DSH predicts that AsSeCl in P3m1 has a computed Eg of 1.90 eV. DFT-HSE06 gives Ge2Si in P-3m1 (under biaxial strain of +0.75% in the (0001) plane) a computed Eg of 1.01 eV. DFT-HSE06 gives HfTi2SnC4 in P3m1 a computed Eg of 1.47 eV. DFT-r2SCAN predicts that Cs2RbBr3 in P-3m1 has a computed Eg of 4.87 eV. DFT-HSE06 gives In2GaAlAs4 in P3m1 a computed Eg of 0.72 eV. DD-PBE0+SOC gives LaLu3Se4F4 in Imm2 (in the unit cell of LaLu3S4F4) a computed Eg of 2.52 eV. HSE12 gives Zr3Ga5 in Pmmm a computed Eg of 0.00 eV. BLYP gives IrSnTe in P2_1/c (in the unit cell of IrSnSe) a computed Eg of 0.16 eV. BLYP gives BaCa2S3 in Immm a computed Eg of 2.18 eV. DFT-HSE06 predicts that Na2MgSnSe4 in I-4 (at 0.5 GPa) has a computed Eg of 2.68 eV. In the lab, unstrained MgTe (phase not stated) shows a band gap of 3.5 eV (approximate value). DFT-PBEsol gives B8 magnesium telluride (under biaxial strain of +1.5% in the (0001) plane) a computed Eg of 0.73 eV. HSE06+D3(BJ) gives VSeCl in C2/m (remark: doubtful: the run may have ended in a false, metastable or unconverged electronic or spin state) a computed Eg of 0.00 eV.